Computed values

* MoN5Ta2 (space group Cmcm, #63), (110) slab: r2SCAN+rVV10 work function 4.38 eV